First-principles data

a-InGaZnO4 (low density, 5.53 g/cc), Ga atom (bonded to 4 O at 1.83 to 1.92 Å), defect-free, quenched sample 6
functional: HSE06 on r2SCAN geometries
remark: such values missed their lab check; a learned potential made the glass
⁷¹Ga C_Q: 22.7 MHz